Simulation summary

crystal; space group; case; theory; remark; ΔE_sub [eV]
monoclinic Y4CuSeS2; P2/m, no. 10; scandium substituting for yttrium (next to 2 Cu, 3 S and 1 Se), 1 in 16; rev-vdW-DF2; doubtful: it includes the strain energy of another functional's geometry; 0.41
GaB5P6; P1; Ge substituting for B (site 3 of 5), 1 in 10; HSE06; -; 2.47
hexagonal WRh3; P6_3/mmc, no. 194; indium substituting for tungsten, 1 in 6; HSE06; -; 0.05
hexagonal Y5Sb3; P6_3/mcm, no. 193; lead substituting for antimony, 1 in 12; r²SCAN+SOC; doubtful: it includes the strain energy of another functional's geometry; 0.93